Sb2SeTe2, atomically thin sheet, biaxial in-plane strain ε = +1%
functional: DFT (PBE)
remark: without LO-TO splitting
top zone-centre optical mode: 174 cm⁻¹

LaNdO3 [P3m1]
functional: DFT-LDA
mean atomic volume: 14.9 A^3/atom

hexagonal VNbN2 [P-6, hexagonal], ε_biax = +3% in the (0001) plane, all other strains zero
functional: DFT (PBEsol)
average nearest-neighbor distance: 2.150 Å
minimum first-shell distance around Nb: 2.191 Å
longest Nb bond length in the first coordination shell: 2.222 Å

α-B [R-3m]
functional: HSE06 hybrid DFT
calculated smallest valence-to-conduction band gap at the same k-point: 2.377 eV
measured: B (amorphous): smallest direct gap 2.08 eV (298 K, onset of direct absorption, tentative assignment, 0.37 um film, optical absorption)

face-centered cubic Ru
functional: DFT (PBE)
bulk elastic modulus: 308 GPa
measured: Ru (hexagonal, P63/mmc): bulk modulus 321 GPa

Eu2CrMnBi4 [Imm2]
functional: PET-OMat-S (machine-learned potential)
bulk elastic modulus: 33 GPa

tetragonal Hg3STe2 [I-4m2, tetragonal]
functional: MACE-MPA-0 (machine-learned potential)
lowest zone-center optical phonon frequency (negative if imaginary): 21.71 cm⁻¹

vacancy-ordered double perovskite Cs2TeCl6, biaxial ε_∥ = -2%, (001) plane
functional: r2SCAN meta-GGA
remark: doubtful
hole effective mass m_h* harmonically averaged over directions: 1.951 m0